## wurtzite CdS (P63mc), Ta on Cd's site
r²SCAN+rVV10 with HSE06 band edges results
remark: an unsure finite-size correction; such peaks were too low in GaN
peak emission energy Eem for electron capture at charge +3 (if radiative): 0.93 eV

## tetragonal Os2Al3 (I4/mmm), r²SCAN geometry
HSE06 results
mean Fermi velocity vF: 7.63 ×10⁵ m/s

## the gas-phase reaction CH3CH(OH)CH2NCH2 → CH3CHCHNCH2 + H2O
r²SCAN-D4//PBE0-D3(BJ) results
remark: not checked against measurements
298 K enthalpy of reaction: 37.7 kJ mol⁻¹

## alpha-quartz SiO2 (P3221), Nb on Si's site, charge 0, spin 1/2, about C2 symmetry, nucleus: Si with 4 O at 1.61 Å, 3.22 Å from the atom with the most spin, mean of 2 alike
r²SCAN on HSE06 geometries results
remark: the isotropic part lacks core polarization
isotropic hyperfine interaction with the ²⁹Si nucleus: -3.72 MHz
²⁹Si anisotropic hyperfine parameter b (with A∥ = a + 2b): -0.79 MHz

## transition state of the gas-phase oxidative addition Rh(EtCp) + SiH4 → RhH(EtCp)(SiH3), triplet pathway, step 2 of 2
ωB97X-D3(BJ) results
magnitude of ν_imag: 861 cm-1
q_Hirshfeld (first reactant fragment): 0.25 e
net spin population on the first reactant fragment: 1.88

## hydroxylated wurtzite ZnO(0001), with 5.6 bridging OH per nm², reaction O-H* + SiMe3(NMe2) → O-SiMe3* + HNMe2 (first ligand exchange), 1.08 nm² cell
r²SCAN+rVV10 results
remark: this method missed its lab check on barriers; a higher saddle may lie on the way; the polar slab has an unscreened field
ETS − E(separated reactants): 0.05 eV
reverse activation energy from the adsorbed products: 1.51 eV

## clean TiN(100) surface, reaction [C2H3O2]* + WCl5 → Cl* + [C2H3O2]WCl4* at a full inhibitor layer of acetic acid (bound by AcOH → C2H3O2* + ½ H2; 5.6 per nm²), slab cell with a surface area of 1.78 nm²
r²SCAN+rVV10 results
remark: an unconfirmed saddle
reacting W-O distance at the transition state: 2.08 angstrom
reacting Cl-Ti distance at the transition state: 2.31 angstrom
reacting W-Cl distance at the transition state: 3.15 angstrom
reacting O-Ti distance at the transition state: 4.53 angstrom

## cubic AlAs (F-43m), Al-site Ti at the (111) ISF, net charge +1 e
HSE06 on r²SCAN geometries results
remark: not checked against measurements
dopant segregation energy at the site closest to the fault plane, taken from the side of the polar fault with the lower dopant energy, negative values meaning segregation is favored: -0.017 eV

## cubic V3Zn2N (P4132), r²SCAN geometry
PBEsol + Boltzmann transport with a constant mean free path results
remark: the same calculation in r2SCAN missed its lab check
ordinary RH (295 K, B → 0): -18.1 ×10⁻¹⁰ m³/C

## W(110) with a (2×1) overlayer of 0.5 ML O in threefold hollow sites, reaction BuSH → SBu* + H* (by S-H scission, with the H going to the surface's O; BuSH = butanethiol), slab cell with a surface area of 1.13 nm²
RPBE//r²SCAN+rVV10 results
remark: r2SCAN+rVV10 missed its lab check on barriers
barrier height measured from the adsorbed state: 0.44 eV
energy of the transition state with respect to the separated reactants: 0.47 eV

## fourth transition state in the aqueous cleavage of the Si-O bond of SiF3-OSiF3 (a cluster model of SiO2) by HF2⁻, 3 further explicit waters, etchant at 1 mol/L, associative path; at this point: Si-F forms and H transfer
B3LYP-D4/C-PCM results
internuclear distance of the scissile Si–O bond to the leaving group: 1.691 angstrom
magnitude of the imaginary frequency ν‡: 73 cm-1
length of the partially formed Si-F bond: 2.726 angstrom
bond angle between the attacking and departing groups: 72 °

## wurtzite AlN doped with 33.3% La on the cation sites, (0001) film, +2% epitaxial strain, one Al32La16N48 SQS supercell
PBEsol results
remark: not checked against measurements
longitudinal sound velocity v33^D: 6.86 km s⁻¹

## wurtzite AlN (P63mc), Ge_i diffusion, path: the lowest for long-range travel within one plane, charge 0
HSE06 results
remark: a rival form or path lies close; not checked against measurements
activation volume for migration (positive when the barrier increases with pressure): -0.3 Å³
dE_m/dε for in-plane biaxial strain, (001) plane (ε > 0 in tension): 28 meV/%
lower limit over orientations of the slope of hopping barrier versus tensile strain, uniaxial loading along [100]: -83 meV/%
maximum strain derivative of the migration barrier over orientations, uniaxial stress along [100] (tensile strain positive): 196 meV/%

## gas-phase dissociative ionization e⁻ + SiMe2(NC4H8) → SiMe2 + NC4H8⁺ (rearranged) + 2 e⁻, ligand: pyrrolidino
CCSD(T)//ωB97X-D3(BJ) results
remark: not checked against measurements
reaction threshold energy from thermochemistry at 0 K: 8.11 eV

## reactant adduct in the vapor-phase ligand-exchange step NbF5 + SiH(CH3)3 → NbHF4 + SiF(CH3)3, multiplicity: singlet
ωB97X-D3(BJ) results
r(Nb–F) of the scissile bond: 1.88 angstrom
Nb–F Mayer BO (bond cleaved in the reaction): 0.89
r(Si–H) of the scissile bond: 1.52 angstrom
Si–H Mayer BO (bond cleaved in the reaction): 0.64
separation of the niobium and hydrogen atoms between which the reaction forms a bond: 2.07 angstrom
Nb–H Mayer BO (bond made in the reaction): 0.29

## the gas-phase reaction Sn(OMe)4 + NH3 → Sn(NH2)(OMe)3 + MeOH
CCSD(T)//PBE0-D3(BJ) results
remark: not checked against measurements
molar enthalpy of reaction, Δ_rH_m, at 298 K: 15.0 kJ mol⁻¹